Compound; Symmetry; Case; Theory; Remark; Result
6-atom tantalum nucleus on the surface of monolayer MoTe2; -; lowest form found, unreacted with the surface; r²SCAN+rVV10; "this method missed its lab check; the program warned about an electronic state"; "energy per atom relative to the bulk metal 2.84 eV; binding energy per atom against free atoms (positive if bound) 5.46 eV; energy to split into adsorbed clusters of 4 and 2 atoms 6.03 eV"
diamond cubic Si; Fd-3m; interstitial Ti, charge 0, spin 1, about C3v symmetry; PBEsol on HSE06 geometries; the ground state is unsure; "net spin on all the Si atoms 1.28 electrons; net spin on all the Ti atoms 0.72 electrons"
HO2⁻ cleavage of the Si–N bond in Si(NHSiH3)(NH2)2–NHSiH3 (Si3N4 cluster model) in aqueous solution, without O–O bond scission; -; 3 further explicit waters, etchant at 1 mol/L, associative path; ωB97M-V/SMD//B3LYP-D4; this method missed its lab check; "electronic energy of the reactant complex relative to the separated reactants -42.1 kJ/mol; electronic energy of the first transition state relative to the separated reactants (Si-O forms) -23.5 kJ/mol; electronic energy of the intermediate relative to the separated reactants (adduct) -43.7 kJ/mol; electronic energy of the second transition state relative to the separated reactants (Si-N breaks and H transfer) -9.3 kJ/mol; electronic energy of the product complex relative to the separated reactants -91.8 kJ/mol"
zb-ZnS(110) with one H2S per outermost Zn, 1/3 dissociated into SH + H; -; "C atom (in C2H6S; bonded to 3 H and C) of reacted EtSH (bonded to the surface, from which H2S came loose), coverage 0.82 per nm²"; HSE06 ΔSCF on r²SCAN+rVV10 geometries; "not checked against measurements; the surface is metastable, as it has a lower form; other products may be lower"; core-level C 1s binding-energy shift (relative to C bonded to 3 H and C in gaseous EtSH) -0.81 eV